LDA (VWN) run on InAl2P2As (I-4m2) finished: calculated band gap = 1.42 eV
PBEsol run on Ru2AlSi (P4/mmm) finished: calculated band gap = 0.00 eV